First-principles data

compound  space group  method  ΘD (elastic) [K]
Ba2SrPbS4  P2/m  PBEsol  254.8
MgBeSi2As4  I-4  PBEsol  379.4
InGaBSb3  Imm2  PET-MAD-S 1.6 (machine-learned potential)  255.8
AlSiCN  P3m1  r2SCAN  1054
TiCuAl2  P4/mmm  PBEsol  559.0
BaSiSe3  C2/m  PBEsol  169.4
V4Cr2N3  C2  PBEsol  751.2
Zn2HgGe3As6  C2  PBEsol  263.2